compound  system  theory  net magnetic moment [μB per atom]
vanadium tin selenide (VSnSe4)  2D form, εxx = +2%, other strain components zero, x ∥ shortest lattice vector  DFT-LDA  0.00